DFT results

## Nb₅V₂ [I4/mmm, no. 139], -2.4% biaxial strain in the (001) plane
r²SCAN results
lattice constant a: 3.148 Å
lattice constant c: 23.07 Å
mass per unit volume: 8.230 g/cc
mean nearest-neighbor separation: 2.741 Å
shortest bond length from V to its first coordination sphere: 2.629 Å
d_max from V to its first coordination shell: 3.338 Å

## TaTiAl₁₀ [R-3, no. 148], -1.5% biaxial strain in the (11-20) plane, other dimensions held
GGA-PBEsol results
average DOS within approximately ±0.4 eV of the Fermi level: 0.442 states/eV per atom
E_strain: 6.514 meV atom⁻¹
mean biaxial stress (tension positive): -4.421 GPa

## CaAgZnSi₂ [C2, no. 5]
SevenNet-l3i5 (machine-learned potential) results
G_VRH: 26.44 GPa
E_Hill: 70.64 GPa
maximum phonon frequency at Γ (simulation cell): 452.3 1/cm
energy difference ΔE with respect to the I-4m2 ordered configuration: 5.153 meV atom⁻¹
Poisson's ratio (Voigt–Reuss–Hill average): 0.336
polycrystalline longitudinal elastic wave velocity vl: 4.728 km s⁻¹

## Hg₇S₅SeTe [R3m, no. 160]
GGA-PBEsol results
V/N: 27 Å³ per atom

## GdYO₄ [Cm, no. 8]
HSE results
calculated bandgap: 5.6 eV

## PbCO₃ (lead(II) carbonate) [Pmmn, no. 59]
HSE06+BSE results
binding energy of the lowest zero-momentum exciton: 0.815 eV
optical gap (lowest bright exciton): 4.479 eV
index of refraction at 589 nm (excitons included): 2.207
measured: PbCO3 (cerussite, Pnma): refractive index = 2.08 (at 589 nm, single listed value)

## PtZr₃S₆Se₂ [R-3m, no. 166], +1.6% uniaxial strain along [0001], other dimensions held
r²SCAN results
E_strain: 1.385 meV atom⁻¹
uniaxial stress (tension positive): 1.262 GPa

## CoFeAs [F-43m]
MS-B86bl results
net magnetization: 0.4 μB/atom

## NaMg2AlSe4 [I-42m]
DD-PBE0 results
calculated smallest direct gap: 3.905 eV

## MnCuZn6 [P4/mmm], +3% biaxial strain in the (001) plane, other dimensions held
PBEsol+DMFT results
maximum PM-phase persistent d-shell moment: 2.859 μB
highest instantaneous on-site magnetic moment of the d electrons: 3.102 μB

## Co₃PdNi₄ [Cm, no. 8]
HISS results
calculated bandgap: 0.0 eV

## Zn₃Pb₅Se₄Te₄ [Cm, no. 8], on the lattice of Zn3Hg5Se4Te4
HSE12 results
calculated smallest direct gap: 1.096 eV
optical transition energy (median): 3.405 eV